{"compound": "V_O–H complex near the Si(001)/HfO2 interface", "system": "depth 1.1 Å into a-HfO2 above interface 1, the upper Si(001) face", "method": "TASK", "remark": "one site in one model; includes a wider rearrangement of the stack; its depth differs with its charge; the same calculation in HSE06 missed its lab check", "Fermi energy relative to the Si VBM at which charge states +1 and -1 are equally stable [eV]": 0.93}
{"compound": "H interstitial close to the Si(001)/Si2N2O interface", "system": "2.7 Å from interface 1 into the Si, q = +1: bonded to 1 N, q = -1: bonded to 1 Si", "method": "hybrid DFT (HSE06)", "remark": "one site in one model; one charge is only metastable; its depth differs with its charge; this method missed its lab check", "Fermi energy relative to the Si VBM at which charge states +1 and 0 are equally stable [eV]": 1.32, "Ec − E(+1/0), Si [eV]": -0.20, "(+1/0) charge transition level above the a-Si2N2O VBM [eV]": 2.82, "CTL (+1/0) depth below the a-Si2N2O CBM [eV]": 2.19}
{"compound": "Si vacancy with 3 added H atoms near the Si3N4/Si(001) interface", "system": "located in Si, interface 1 at a distance of 1.2 Å", "method": "hybrid DFT (HSE06)", "remark": "one site in one model; a nearby site is lower; a lower state of another sort isn't counted; includes a wider rearrangement of the stack; its depth differs with its charge; this method missed its lab check", "Fermi energy relative to the Si VBM at which charge states +1 and 0 are equally stable [eV]": 0.30}
{"compound": "P on Si's site with added H near the interface of HfSiO4 on Si(001)", "system": "3.2 Å into the Si from interface 1, the upper (001) face of Si against HfSiO4", "method": "DFT (r2SCAN)", "remark": "one site in one model; its depth differs with its charge; the same calculation in HSE06 missed its lab check", "Fermi energy relative to the Si VBM at which charge states +2 and 0 are equally stable [eV]": 0.33}
{"compound": "silicon vacancy close to the Si(001)/Al2O3 interface", "system": "0.2 Å into the Si from interface 1, the upper (001) face of Si against Al2O3, at a site bonded to 2 O + 2 Si", "method": "HISS", "remark": "one site in one model; one charge is only metastable; includes a wider rearrangement of the stack; its rebonding leaves an atom further out short of a bond; not converged with the cell's size; the same calculation in HSE06 missed its lab check", "Fermi energy relative to the Si VBM at which charge states 0 and -1 are equally stable [eV]": 2.01}
{"compound": "S on Si's site near the interface of SiO2 on Si(001) (model 3)", "system": "located in Si, interface 1 at a distance of 3.7 Å", "method": "DFT (r2SCAN)", "remark": "one site in one model; one charge is only metastable; the same calculation in HSE06 missed its lab check", "Fermi energy relative to the Si VBM at which charge states +2 and +1 are equally stable [eV]": -0.33}
{"compound": "O vacancy near the interface of a Hf0.5Zr0.5O2 and SiO2 bilayer on Si(001), Hf0.5Zr0.5O2 outermost", "system": "3.6 Å into the amorphous Hf0.5Zr0.5O2 from interface 2, the first interface of SiO2 with Hf0.5Zr0.5O2, at a site bonded to 1 Hf + 3 Zr", "method": "HISS", "remark": "one site in one model; the defect moves or rebonds away from this site; not converged with the cell's size; a lower structure may be missing; the same calculation in HSE06 missed its lab check", "Fermi energy relative to the Si VBM at which charge states +2 and 0 are equally stable [eV]": 1.32}
{"compound": "interstitial H near the interfaces of the Si(001)/SiO2/ZrO2 stack", "system": "1.3 Å into the amorphous SiO2 from interface 1, the upper (001) face of Si against SiO2, bonded to 1 O at charge +1, bonded to 1 Si at charge -1", "method": "HISS", "remark": "one site in one model; its rebonding leaves an atom further out short of a bond; not converged with the cell's size; its depth differs with its charge; the same calculation in HSE06 missed its lab check", "Fermi energy relative to the Si VBM at which charge states 0 and -1 are equally stable [eV]": 0.95}
{"compound": "Si4O5N2/Si(001)", "system": "Si dangling bond (backed by three Si, a model of the Pb1 centre) with Sb in place of the Si near the interface, located in Si, interface 2 at a distance of 1.1 Å", "method": "TASK", "remark": "one site in one model; one charge is only metastable; the same calculation in HSE06 missed its lab check", "Fermi energy relative to the Si VBM at which charge states +2 and +1 are equally stable [eV]": -0.17, "Fermi energy relative to the Si VBM at which charge states +2 and 0 are equally stable [eV]": -0.61, "Fermi energy relative to the Si VBM at which charge states +1 and 0 are equally stable [eV]": -1.05}
{"compound": "O vacancy near the interface of an Al2O3 and SiO2 bilayer on Si(001), Al2O3 outermost", "system": "2.6 Å deep in a-SiO2 on the lower Si(001) face, interface 4, 2 Si neighbours", "method": "DFT (r2SCAN)", "remark": "one site in one model; one charge is only metastable; the defect moves or rebonds away from this site; the same calculation in HSE06 missed its lab check", "Fermi energy relative to the Si VBM at which charge states +2 and 0 are equally stable [eV]": -0.29, "Fermi energy relative to the Si VBM at which charge states +1 and 0 are equally stable [eV]": -0.75}